Sc₂Rh₄CuPtB₂ (space group I4/mmm, #139) | r²SCAN | formation energy -0.72 eV/atom
PtAu₂Zn₃ (space group P4/mmm, #123) | r2SCAN+rVV10 | formation energy -0.34 eV/atom
NbRuP (space group F4̄3m, #216) | PBEsol | formation energy -0.60 eV/atom
Cd8S7O (space group P3m1) | LDA (remark: doubtful: it includes the strain energy of another functional's geometry) | formation energy -0.71 eV/atom
BaAl3Si (space group I4mm) | PBEsol | formation energy -0.28 eV/atom
Ga₃BP₄ (space group Pmm2, #25) | WC (remark: doubtful: it includes the strain energy of another functional's geometry) | formation energy -0.27 eV/atom
Na2TiTeO6 (space group R-3) | HSE06 | formation energy -1.96 eV/atom
defect stannite ZnIn2Se4 (space group I-42m) | N12 | formation energy -0.53 eV/atom
BaPtSe (space group P63/mmc) | LDA (remark: doubtful: it includes the strain energy of another functional's geometry) | formation energy -1.15 eV/atom
Ti6InBi (space group Pm-3) | r2SCAN+rVV10 | formation energy -0.18 eV/atom
Nb₅Pd (space group Cmmm, #65) | optPBE-vdW | formation energy -0.10 eV/atom
MgScCu4 (space group F-43m) | r2SCAN-L | formation energy -0.22 eV/atom